Simulation summary

Task: estimate the MGGAC result for SrRuSi₃ in I4mm, No. 107.
Answer: DOS within ~0.2 eV of E_F 0.428 states/eV per atom